First-principles data

Crystal	Space group	Case	lab value	Functional	Remark	Result
Ba3MgLa3Se8	R-3m	neutral selenium vacancy (5-fold site), 30 atoms per supercell	-	r²SCAN+SOC	-	average DOS within approximately ±0.4 eV of the Fermi level 0.391 states/eV per atom
ZnAl	P4/mmm	-	-	DFT-LDA	-	average DOS within approximately ±0.2 eV of the Fermi level 0.313 states/eV per atom; mean Fermi speed 15.61 10⁵ m/s
LuH2Br	-	sheet	-	DFT (PBEsol)	-	ionisation energy 4.40 eV
Sc4Ir2Si	-	(0001) film, about 15 Å thick (on the ordered crystal's own axes)	-	DFT (PBEsol)	-	a 4.504 Å; ⟨dNN⟩ 2.707 Å; vertical height h between the lowest and highest atoms 12.85 Å
AlB2N3	Pm	carbon incorporated on the nitrogen sublattice (site 4 of 6), 1 in every 36 substituted	-	DFT (PBEsol)	doubtful: the cell isn't fully relaxed	calculated largest energy gap near the Fermi level 2.468 eV; calculated gap between the highest occupied and lowest unoccupied levels 0.278 eV
Sr2Au4Al3Ge	P-4m2	-	-	HSE06 hybrid DFT	-	average DOS within approximately ±0.4 eV of the Fermi level 0.349 states/eV per atom
ordered LaAl0.75Ga0.25	C2/m	-	-	DFT (PBEsol)	-	polycrystalline longitudinal sound velocity 4.205 km/s; aggregate shear-wave velocity VS 2.436 km/s; Debye temperature from elastic constants 274.8 K
TiNiCu2(101) surface	P4/nmm	film thickness 8.8 Å	-	DFT-LDA	-	average DOS within approximately ±0.2 eV of the Fermi level 0.741 states/eV per atom
Ni2CuAl	I-4m2	(100) surface, 3.6 Å film	-	r2SCAN meta-GGA	-	average DOS within approximately ±0.2 eV of the Fermi level 0.812 states/eV per atom
Hf2TiVO8	Pmmm	neutral titanium antisite on the hafnium site (site 2 of 2), 36 atoms per supercell	-	HSE12s	doubtful	calculated largest energy gap near the Fermi level 3.045 eV
Ta4Ga2N(100) surface	Pbam	film thickness 7.2 Å	-	DFT (PBEsol)	-	WF 4.48 eV
Ba3Ag2	R-3	La substituting for Ba (14-fold site), 1 in 18	-	TM	-	average DOS within approximately ±0.4 eV of the Fermi level 1.071 states/eV per atom
Mg2ZnO3	P42/mmc	In substituting for Zn, 1 in 4	-	r²SCAN+D3(BJ)-ATM	doubtful	total magnetic moment per cell 0.156 Bohr magnetons; max. atomic spin moment ms 0.011 Bohr magnetons
ordered In0.75Ga0.25As	Amm2	cadmium incorporated on the indium sublattice (site 2 of 4), 1 in every 12 substituted	-	SevenNet-0 (machine-learned potential)	-	substitution energy E_sub 0.12 eV
Au3In	Pm-3m	neutral indium antisite on the gold site, gold-rich, 32 atoms/cell	-	r²SCAN+SOC	-	E_form 0.59 eV
Ni2CuAl4	R3m	(11-20) surface, 6.9 Å film	-	r²SCAN+rVV10	-	calculated Eg 0.00 eV
Pd2NiAu	R-3m	-	-	r2SCAN meta-GGA	-	average DOS within approximately ±0.2 eV of the Fermi level 0.566 states/eV per atom; mean Fermi speed 5.277 10⁵ m/s; spin polarisation near the Fermi level -49.20 %; max. atomic spin moment ms 1.159 Bohr magnetons
La2BiTe	I41/amd	neutral Bi-on-Te antisite, 32-atom cell, from the pure elements	-	rMS-RPBEl	doubtful: it includes the strain energy of another functional's geometry	E_form 1.00 eV
Pd7CuAu	Cm	-	-	PET-OMAD-S (machine-learned potential)	-	heat of formation -0.04 eV per atom
YbAu2	I4/mmm	-	-	r²SCAN-L	-	average DOS within approximately ±0.4 eV of the Fermi level 0.304 states/eV per atom
LaFAt2	R3m	tellurium incorporated on the astatine sublattice (site 1 of 2), 1 in every 14 substituted	-	r2SCAN meta-GGA	doubtful: it includes the strain energy of another functional's geometry	substitution energy E_sub 2.16 eV
KNaCdSnS4(100) surface	I-4	film thickness 10.5 Å	-	DFT (PBEsol)	-	conduction band minimum below the vacuum level 4.14 eV
MgCd5Te6	P-4m2	iodine incorporated on the tellurium sublattice (site 1 of 3), 1 in every 12 substituted	-	PBEsol+D3(BJ)	doubtful: it includes the strain energy of another functional's geometry	substitution energy E_sub 0.55 eV
Ca3PbCu4As4F4	I4mm	-	-	HSE06 hybrid DFT	-	average DOS within approximately ±0.4 eV of the Fermi level 0.310 states/eV per atom
CrOF3	P41	neutral O vacancy, 40-atom cell	-	r2SCAN meta-GGA	-	total magnetic moment per cell 10 Bohr magnetons; max. atomic spin moment ms 2.388 Bohr magnetons
Ta5Rh(010) surface	Cmmm	film thickness 6.8 Å	-	DFT (PBEsol)	-	average DOS within approximately ±0.2 eV of the Fermi level 0.996 states/eV per atom
CdAs2(110) surface	Pna21	film thickness 9.9 Å	bulk CdAs2 (I4122): band gap 1.0 eV (approximate value, crystalline)	HISS	-	calculated Eg 1.76 eV
ordered In0.4Ga0.6As0.2Sb0.8(11-20) surface	R3m	film thickness 8.8 Å	-	HSE06 hybrid DFT	-	calculated minimum direct band gap 1.455 eV
ZrCoPt2(100) surface	I4/mmm	film thickness 5.8 Å	-	HSE06 hybrid DFT	-	calculated Eg 0.00 eV
Nb5Al3	I4/mcm	-	-	PET-OMAD-S (machine-learned potential)	-	C44 48.08 GPa; VRH Poisson's ratio 0.289; polycrystalline longitudinal sound velocity 5.941 km/s; aggregate shear-wave velocity VS 3.235 km/s; Debye temperature from elastic constants 418.7 K
scheelite-type CaMoO4	I41/a	gallium incorporated on the molybdenum sublattice, 1 in every 4 substituted	-	DFT (PBEsol)	doubtful: it relaxed to a cell whose proportions differ from the given one's by over 8%	substitution energy E_sub 8.11 eV
CuSn2As3(010) surface	Cc	film thickness 6.2 Å	-	optPBE-vdW	doubtful	WF 4.88 eV